At the r2SCAN level, hexagonal MoNi2 in P6/mmm shows a ΔE_f of -0.02 eV/atom. At the vdW-DF3-opt1 level, tetragonal Hf8W in I4/mmm shows a ΔE_f of 0.13 eV/atom. According to optPBE-vdW, tetragonal Au4FePdSb in P4/mmm (remark: not the ground state; doubtful: it includes the strain energy of another functional's geometry) has a ΔE_f of 0.07 eV/atom. According to LDA, monoclinic Ag4CuIr3 in P2/m (remark: doubtful: it includes the strain energy of another functional's geometry) has a ΔE_f of 0.46 eV/atom. At the LDA level, tetragonal SbScSr in I4/mmm (remark: doubtful: it includes the strain energy of another functional's geometry) shows a ΔE_f of -0.89 eV/atom. According to r2SCAN, half-Heusler PbPdZr in F-43m has a ΔE_f of -0.65 eV/atom. At the LDA level, trigonal Mo2S4Te2Ti in P3m1 (remark: doubtful: it includes the strain energy of another functional's geometry) shows a ΔE_f of -0.85 eV/atom. According to rev-vdW-DF2, tetragonal As2OS2 in P4/nmm (remark: doubtful: it includes the strain energy of another functional's geometry) has a ΔE_f of -0.43 eV/atom. At the WC level, rhombohedral AsBaNa6 in R-3m shows a ΔE_f of -0.10 eV/atom. According to SevenNet-l3i5 (machine-learned potential), cubic Cd7Ir3 in Im-3m has a ΔE_f of 0.09 eV/atom. At the RPA@r²SCAN level, monoclinic MgO6P2 in C2/m shows a ΔE_f of -2.34 eV/atom. At the r2SCAN level, tetragonal Al2As3Ga2N in P-4m2 shows a ΔE_f of -0.38 eV/atom.